First-principles data

crystal & space group & case & method & remark & result \\
\hline
a-In–Ga–Zn–O with cation ratio In:Ga:Zn = 1:4:1 & - & Ga atom (with a share of the trapped electrons; neighbours O at 1.84, 1.92 and 2.01 Å; nearest metal In at 2.61 Å; 2.63 Å from the defect) at interstitial H (charge -1; as a hydroxyl; nearest metals Ga at 2.5 Å, Ga at 2.6 Å, In at 2.8 Å, Ga at 2.8 Å and Ga at 3.6 Å) & LAK on r2SCAN geometries & such values missed their lab check; a learned potential made the glass; metals trap two of the electrons, and in HSE06 such forms are almost never as stable as charge +1 & ⁷¹Ga quadrupolar coupling constant C_Q -25.1 MHz; η$_Q$ 0.67 \\
h-boron nitride & - & silicon at the boron position paired with antisite boron on the nitrogen sublattice, at the experimental lattice parameters, charge state -1 & r²SCAN & - & QTAIM charge of a single B atom 0.9 Å away from the defect centre -0.41 e; avg. Bader charge (2 B sites, 1.7 Å from defect center) 0.99 e; avg. Bader charge (2 N sites, 2.4 Å from defect center) -2.27 e; avg. Bader charge (2 N sites, 2.6 Å from defect center) -2.23 e; avg. Bader charge (2 B sites, 2.8 Å from defect center) 2.22 e; avg. Bader charge (2 N sites, 2.9 Å from defect center) -2.22 e \\
cubic scandium sesquioxide & #206 & rhenium at the scandium position, 8a site, CN = 6 (O), d$_{avg}$ = 2.12 Å & HSE06 & - & free-to-bound emission linewidth at 300 K (electron capture in charge state +2) 0.71 eV \\
Ir & Fm-3m & randomly placed Pd atoms on Ir sites, 2.9 per 100 lattice sites & PBEsol & - & typical nearest-neighbor distance d(Pd–Pd) 4.50 Å; typical d$_{NN}$(Pd→Ir) 2.72 Å; typical nearest-neighbor distance d(Ir–Ir) 2.69 Å \\
Ni substituting for Cu at the Σ5 (210)[001] symmetric tilt grain boundary in fcc Cu & - & one Ni atom per 0.14 nm² of boundary, pulled along its normal at 0 K with the lateral lattice held, 30-site bicrystal 3.6 Å across at its narrowest with boundaries 12 Å apart & PBEsol & not checked against measurements; the boundary hardly binds this guest, so it's unlikely to reach this coverage; usually a few % past an instability & ideal tensile strength (maximum normal stress) 20.7 GPa \\
the reaction RhCl(CO)2* + BH2* → Rh(CO)2* + BH2Cl* on Rh(100) & - & - & rev-vdW-DF2 & this method puts whole depositions too far uphill & ΔE$_r$ (each adsorbed species calculated separately) 0.70 eV \\
gaseous Zr(NH2)3F & - & - & ωB97X-D3(BJ) & - & dipole moment 2.07 D \\
outdiffusion of fluorine at the NiSi$_2$(111) surface with Si termination & - & most weakly bound atom of a 5.9 atoms/nm² F adlayer (3 per cell), the rest remaining adsorbed, from its most stable site at a depth of 2.58–5.16 Å to its most stable subsurface site within 2.58 Å of the surface & r2SCAN+rVV10 on rescaled rev-vdW-DF2 geometries & not checked against measurements; a whole plane shifted sideways, so it may depend on the slab's size & ZPE-uncorrected overall barrier 0.75 eV \\
rutile tin(IV) oxide & #136 & gold at the tin position, charge 0, spin 1/2, about C2h symmetry, nucleus: O with 1 Au at 2.03 Å and 2 Sn at 2.07 to 2.10 Å, 2.03 Å from the atom with the most spin, mean of 2 alike & HSE06 & - & N$_p$↑ − N$_p$↓ in the atom's PAW sphere 0.025 electrons \\
monoclinic HfO2 & P21/c & W on Hf's site next to a vacancy of Hf, net spin 1 μB at charge +1 and 0 μB at charge 0, in a metastable form at charge 0 & r²SCAN & one charge is never the lowest (negative U); the host also self-traps holes; such energies were too low in their lab check & vertical valence-band-to-defect transition energy, initial charge +1 2.47 eV \\
vitreous GeSe & - & reaction Ge-Se + CH3OH → Ge-OCH3 + H-Se of one molecule with one Ge-Se bond, at one 2.41 Å bond picked for a low transition state and for a low product, with the attacked Ge bonded to 1 Se and 3 Ge, and the leaving Se to 2 Ge at an angle of 113° to the bond & PBE0-D3(BJ) on r2SCAN+rVV10 geometries & not checked against measurements; a learned potential made the glass & E(pre-reaction complex) − E(empty glass) − E(free molecule) -0.79 eV \\
MoN (molybdenum mononitride) & #62 & vacancy-assisted palladium migration, substituting for Mo, with an Mo vacancy partner, cell setting b < c < a & optB86b-vdW on r2SCAN geometries & not checked against measurements; the perfect host can distort, which makes this less sure; a structure wasn't relaxed in its final electronic state; activation energies built on it missed their lab check & diffusion barrier along [010] 2.81 eV; E$_m$ (3D), upper bound 2.93 eV; highest saddle-point energy for solute jumps, relative to the most stable solute–vacancy pair 0.77 eV \\
theta-TaN(0001) terminated by Ta & - & ordered monolayer of the phosphonic acid C18H39O3P (R-PO(OH)2 → RPO3H* + ½ H2, R = octadecyl) & BEEF-vdW on rev-vdW-DF2 geometries & not checked against measurements; the uncoated surface has a lower, rebuilt form; a small difference, which magnifies errors; at one density or more, a head's P has sunk onto the metal, so it's no plain phosphonate; at one density or more, a packing that reacted further is lower, so the layer may not last; at one density or more, a proton has passed between the heads, so the equation gives their average form & reaction energy ΔE$_r$ per molecule inserted into the monolayer (from 3.36 to 3.84 molecules/nm², negative if downhill) -5.4 eV; reaction energy ΔE$_r$ per molecule inserted into the monolayer (from 3.84 to 4.48 molecules/nm², negative if downhill) -2.1 eV \\
bare rutile TiO$_2$(110) & - & reaction H2 → H* + H* (dissociative adsorption), 1.15 nm² supercell & ωB97M-V//r2SCAN+rVV10 & not checked against measurements; a product with both H on O may be much lower; sensitive to the slab's thickness & energy of reaction, from isolated reactants to product 0.02 eV \\
Ir in place of one Mo atom 4.1 Å below the Si-terminated Mo3Si(110) surface & - & - & rev-vdW-DF2 & this method missed its lab check on pure metals & substitutional formation energy E$_{form}$ (Ir supplied by solid iridium, Mo removed to solid molybdenum) 0.73 eV \\
the gas-phase dissociative electron attachment e⁻ + SeH(OSiMe3) → SeH + OSiMe3⁻ & - & - & B2GP-PLYP-D3(BJ)//ωB97X-D3(BJ) & not checked against measurements & thermodynamic threshold energy at 0 K -0.25 eV \\
Ti$_2$AlC (titanium aluminum carbide) & #194 & platinum at the aluminum position & r²SCAN & - & net Bader charge of platinum -2.36 e; μ(Pt) 0 μ_B; defect relaxation volume -2.3 Å³; nearest Pt–Ti separation 2.86 Å; nearest Pt–Al separation 2.96 Å \\
SiGe oxide etching by acid hydrolysis with H$_3$O⁺(aq) (cluster Ge(OH)$_3$-OSiH$_3$, Ge-O bond broken) & - & without additional explicit water molecules, etchant 1 mol L⁻¹, associative route & r2SCAN-D4/SMD//B3LYP-D4 & this method missed its lab check; the vibrations don't confirm a saddle; with so few waters the separated reactants lie too high, so the etchant seems too reactive & free energy of the second transition state (Ge–O bond breaking) relative to the isolated reactants at 25 °C 44.6 kJ/mol \\
reaction NiCp(NO)* → Ni(NO)* + (Cp)* on Ni/Si-terminated NiSi(111) precovered with 1.9 (Cp) per nm² & - & supercell area of 1.54 nm² & rev-vdW-DF2 & this method missed its lab check on clean surfaces' barriers; the surface itself rearranges; only an estimate, as no saddle converged; the clean surface's cell may differ in width & transition-state energy relative to that on the clean surface, both referenced to the gas phase 0.51 eV \\
zircon-type hafnium(IV) silicate & - & iron at the hafnium position, charge -2, spin 2, about D2d symmetry, nucleus: Si with 4 O at 1.60 to 1.64 Å, 2.99 Å from the atom with the most spin, mean of 2 alike & PBEsol on HSE06 geometries & - & spin density integrated over the atom's Voronoi cell 0.002 electrons \\
Zn-S bond breaking by H$_3$PO$_4$(aq) in ZnS modeled as a Zn(OH)(H$_2$O)$_2$-SH cluster & - & 3 additional explicit water molecules, 1 M etchant, pathway in which the metal first binds the incoming group & PBE0-D3(BJ)/SMD//B3LYP-D4 & this method missed its lab check; includes the metal's uptake of water; the metal may hold too few waters & ΔG(separated reactants → reactant complex) at 25 °C -48.3 kJ/mol; G$_{rel}$ of the 1st TS (forming Zn–O bond, 25 °C, zero at separated reactants) -29.0 kJ/mol; Gibbs free energy of the intermediate (bond intact, new non-water ligand on the metal) relative to the separated reactants at 25 °C -67.3 kJ/mol; free energy of the second transition state (Zn–S bond breaking) relative to the isolated reactants at 25 °C -10.8 kJ/mol; ΔG of the product complex vs. separated reactants (25 °C) -6.9 kJ/mol \\
4H-carborundum & - & titanium at the silicon position paired with germanium at the silicon position, first defect on the hexagonal (h) and second on the cubic (k) Si site, net magnetic moment 0 μB when the charge is 0 and 1 μB when it is -1 & DD-r2SCAN & the pair isn't bound at some charges; such values missed their lab check & vertical photoionization energy for electron emission from charge state -1 0.76 eV; classical (Franck-Condon) emission energy for radiative hole capture at charge -1 2.74 eV \\
amorphous In-Zn oxide (In:Zn = 2:1) & - & In atom (bonded to 6 O; 2.49 Å from the defect) at an O vacancy holding one H (charge -1; as H on metal; the missing O was bonded to 3 In and 1 Zn; nearest metals In at 1.9 Å, In at 2.1 Å, In at 2.6 Å, Zn at 2.7 Å and In at 2.9 Å) & r²SCAN & such values missed their lab check, which had only other elements; a learned potential made the glass; it may ionize in a larger cell; metals trap two of the electrons, and in HSE06 such forms are almost never as stable as charge +1 & QCC C_Q for In-115 -200 MHz; η$_Q$ 0.22 \\
reaction Ni(EtCp)* → Ni* + (EtCp)* on Al-terminated Ni2Al3(10-11) & - & - & optB88-vdW//rev-vdW-DF2 & this method puts whole depositions too far uphill & ΔE$_r$ (each adsorbed species calculated separately) 0.60 eV \\